1. C6CrSi4W [P3m1, trigonal]: DFT (PBEsol) density of states within about 0.4 eV of the Fermi level 0.280 states/eV per atom, spin polarisation near the Fermi level 15.67 %, largest spin moment on one atom 1.887 μB
2. Ir3Si2 [P-3m1, trigonal], -1% (0001) biaxial strain: r2SCAN meta-GGA density of states within about 0.2 eV of the Fermi level 0.194 states/eV per atom, energy relative to the unstrained cell 3.117 meV/atom, mean in-plane stress, positive in tension -3.562 GPa
3. Ir2Ni2Ru3 [R-3m, rhombohedral], +2% biaxial strain in (10-10), no Poisson relaxation: HSE06 hybrid DFT calculated band gap 0.00 eV
4. MgO6SrVZr [F-43m, cubic]: vdW-DF-C09 net moment 0.10 μB/atom